Calculated properties

formula & space group & system & method & remark & result \\
\hline
orthorhombic SrAl$_{2}$C$_{2}$ & Pnma, No. 62 & - & r2SCAN meta-GGA & - & magnetic moment 0.0 μ_B/atom \\
(110) tetragonal Be(HCO$_{3}$)$_{2}$ surface & P4$_{1}$22, No. 91 & - & r2SCAN+rVV10 & - & electron affinity (semilocal DFT) 0.62 eV; ionization potential (semilocal DFT) 7.37 eV \\
(211) L12-ordered NiPt$_{3}$ surface & - & - & r2SCAN meta-GGA & - & surface energy 2.0 J m⁻² \\
orthorhombic Co$_{3}$Si & Pmmm, No. 47 & - & r2SCAN meta-GGA & - & max. atomic moment 2.05 μ_B; magnetization 1.18 T; magnitude of the spin polarization at the Fermi level 46 %; ferromagnetic stabilization energy relative to the lowest competing magnetic order 20 meV per magnetic atom \\
Heusler TiMnCo2 & Fm-3m & (210) surface & r2SCAN meta-GGA & - & surface energy 2.7 J m⁻² \\
hexagonal K$_{6}$OS$_{2}$ & P$\bar{6}$2m, No. 189 & - & r2SCAN+rVV10 & - & magnetic moment 0.0 μ_B/atom \\
Cs11La13N2Se3S20 & Pm & - & r2SCAN meta-GGA & - & magnetic moment 0.0 μ_B/atom \\
tetragonal GdLu$_{2}$H$_{3}$O$_{3}$ & I$\bar{4}$m2, No. 119 & - & r2SCAN meta-GGA & - & magnetic moment 0.0 μ_B/atom \\
rhombohedral Mn$_{3}$FeCo$_{4}$Sb$_{2}$ & R$\bar{3}$m, No. 166 & - & r2SCAN meta-GGA & - & volume per atom 13 Å³/atom \\
tetragonal Ti$_{4}$Mn$_{4}$Si$_{7}$ & I4/mmm, No. 139 & - & r2SCAN meta-GGA & - & calculated band gap 0.0 eV \\
Ca17CuMo5ReO36 & P1 & (110) surface & r2SCAN meta-GGA & may be polar & surface energy 1.0 J m⁻² \\
trigonal Sc$_{8}$InSe$_{6}$S$_{6}$ & P$\bar{3}$m1, No. 164 & - & r2SCAN meta-GGA & - & modulus of rigidity 20 GPa; elastic modulus 48 GPa \\
(111) monoclinic La$_{2}$NiPtO$_{6}$ surface & P2$_{1}$/c, No. 14 & - & r2SCAN meta-GGA & - & surface energy 1.5 J m⁻² \\
monoclinic Ca$_{2}$P$_{2}$O$_{7}$ & C2/c, No. 15 & - & r2SCAN+rVV10 & - & magnetic moment 0.0 μ_B/atom \\
orthorhombic Mg$_{10}$Cd$_{4}$SnTe$_{16}$ & Imm2, No. 44 & - & HSE06 hybrid DFT & - & calculated band gap 1.4 eV \\
KSc2ThTe2 & P4/mmm & - & r2SCAN meta-GGA & - & volume per atom 29 Å³/atom \\
orthorhombic InAlO$_{3}$ & Pna2$_{1}$, No. 33 & - & a search for surface states (r2SCAN) & may differ on a face or cut of like energy; a learned potential puts a cut that couldn't be used 0.26 J/m² lower & calculated extent of unoccupied surface states into the band gap 0.58 eV; calculated energy by which filled surface states extend into the bandgap 0.64 eV; calculated energy range of the band gap covered by surface states 1.22 eV \\
orthorhombic W$_{4}$CoNi$_{4}$Pt$_{3}$ & Pmm2, No. 25 & - & r2SCAN meta-GGA & - & max. atomic moment 1.25 μ_B; magnetization 0.00 T; magnitude of the spin polarization at the Fermi level 0.00 %; ferromagnetic stabilization energy relative to the lowest competing magnetic order -32 meV per magnetic atom \\
HfTiGe2AsTe & P4/nmm & no spin & r2SCAN+rVV10 & - & volume per atom 19 Å³/atom \\
tetragonal SrZrSb & P4/nmm, No. 129 & - & r2SCAN+rVV10 & - & bulk elastic modulus 56 GPa \\
orthorhombic Ca$_{4}$ZnSi$_{3}$ & Imm2, No. 44 & - & r2SCAN meta-GGA & - & modulus of rigidity 36 GPa; elastic modulus 87 GPa \\
CaTi2O4 & Cmcm & - & HSE06 hybrid DFT & - & calculated band gap 2.0 eV \\
cubic Bi$_{2}$Be$_{3}$S$_{6}$ & I$\bar{4}$3m, No. 217 & - & HSE06 hybrid DFT & - & calculated band gap 3.3 eV \\
orthorhombic Sr$_{7}$Ru$_{2}$O$_{12}$ & P2$_{1}$2$_{1}$2, No. 18 & - & HSE06 hybrid DFT & - & calculated band gap 2.5 eV \\